{"compound": "F₆In₂V", "space_group": "C2/m", "system": "ferromagnetic (001) planes stacked antiferromagnetically", "method": "r²SCAN", "magnetic moment [μB per atom]": 0.0}
{"compound": "Pb4ZnS3Se2", "space_group": "I4mm", "method": "PET-OMat-S (machine-learned potential)", "volume [Å³ per atom]": 27}
{"compound": "Mn₄Se₈Sn", "space_group": "R3̄m", "system": "ferromagnetic (101̄0) planes stacked antiferromagnetically", "method": "HSE", "largest spin moment on one atom [μB]": 4.221}
{"compound": "Ba2LaNbO6", "space_group": "C2/m", "system": "-3% uniaxial strain along [010]", "method": "PET-MAD-S 1.6 (machine-learned potential)", "energy relative to the unstrained cell [meV/atom]": 6.482, "uniaxial stress, positive in tension [GPa]": -4.311}
{"compound": "HfAlNbN3", "space_group": "P3m1", "method": "r²SCAN", "density [g/cm³]": 9.087, "mean distance to the nearest neighbour [Å]": 2.118, "lattice constant a [Å]": 3.069, "lattice constant c [Å]": 7.625, "mean distance from the Al site to its 6 nearest neighbours [Å]": 2.094}
{"compound": "InTe", "system": "sheet, on the lattice of InSe", "method": "GGA-PBEsol", "electron affinity [eV]": 3.7}
{"compound": "IrOPb₆", "space_group": "P3̄1m", "method": "vdW-DF3-opt2", "density of states within about 0.2 eV of the Fermi level [states/eV per atom]": 0.653}
{"compound": "Fe₂GePY", "space_group": "I4mm", "system": "-2.4% [110] uniaxial strain", "method": "MACE-MPA-0 (machine-learned potential)", "volume [Å³ per atom]": 15}
{"compound": "TiVMoN3", "space_group": "P3m1", "method": "GGA-PBEsol", "volume [Å³ per atom]": 9}
{"compound": "C₄H₁₀Se", "space_group": "P2₁", "system": "under 3 GPa pressure", "method": "r2SCAN+D3(BJ)", "remark": "without LO-TO splitting", "highest zone-center phonon [cm⁻¹]": 3171}
{"compound": "Fe₇InN₂", "space_group": "Fm3̄m", "system": "(001)-plane biaxial strain: +0.75%", "method": "PBEsol+DMFT", "largest lasting moment of a d shell in the paramagnet [μB]": 2.707, "largest instantaneous moment of a d shell [μB]": 2.881}
{"compound": "Au₂V", "space_group": "P6/mmm", "method": "r²SCAN", "remark": "not the ground state; doubtful; without LO-TO splitting", "highest zone-center phonon [cm⁻¹]": 178}
{"compound": "Ba2Bi2O5", "space_group": "P21/c", "system": "-0.75% uniaxial strain along [010]", "method": "r²SCAN", "electron effective mass [electron masses]": 0.60}
{"compound": "H₆NiPb", "space_group": "R3̄m", "system": "(101̄0)-plane biaxial strain: -2.4%", "method": "r²SCAN", "volume [Å³ per atom]": 9}
{"compound": "Mg4ZnS4Se", "space_group": "R3m", "method": "r2SCAN+rVV10", "remark": "doubtful: it includes the strain energy of another functional's geometry", "formation energy [eV per atom]": -1.5}
{"compound": "Ge₃La₃Ru₂", "space_group": "C2/m", "system": "(010)-plane biaxial strain: +2%", "method": "PET-OMAD-S (machine-learned potential)", "energy relative to the unstrained cell [meV/atom]": 7.112, "mean in-plane stress, positive in tension [GPa]": 2.428}
{"compound": "C₆CrSi₄W", "space_group": "P3m1", "system": "+2.4% (0001) biaxial strain, out-of-plane dimension fixed", "method": "MS0", "magnetic moment [μB per atom]": 0.2}
{"compound": "LuN₄Ti₃", "space_group": "P6₃/mmc", "method": "PBEsol+DMFT", "largest lasting moment of a d shell in the paramagnet [μB]": 0.101, "largest instantaneous moment of a d shell [μB]": 1.418, "mass enhancement of the quasiparticles": 1.144}
{"compound": "Ga₄GdGe₂Ni", "space_group": "R3̄m", "method": "GGA-PBEsol", "formation energy [eV per atom]": -0.4}
{"compound": "CsF₆InSn", "space_group": "P312", "method": "SevenNet-l3i5 (machine-learned potential)", "formation energy [eV per atom]": -2.5}
{"compound": "Ga₂InSe₂Te", "system": "isolated sheet, uniaxial strain ε_yy = +2%, y in-plane and ⊥ shortest lattice vector", "method": "DFT-LDA", "hole mass (harmonic mean over directions) [m_e]": 0.217, "energy relative to the unstrained cell [meV/atom]": 2.410, "uniaxial stress, positive in tension [N/m]": 1.172}
{"compound": "Ta2TiMo5", "space_group": "I4/mmm", "method": "GGA-PBEsol", "formation energy [eV per atom]": -0.2}
{"compound": "BeCd₅Te₆", "space_group": "P3m1", "system": "(112̄0)-plane biaxial strain: -1.2%", "method": "HSE", "calculated smallest direct gap [eV]": 1.730}
{"compound": "Cd₄GeO₈Si", "space_group": "P2/m", "method": "LAK", "calculated band gap [eV]": 1.7}